- Ni7 Pt1(100) in No. 225: DFT (r2SCAN) surface energy σ 2.43 J/m2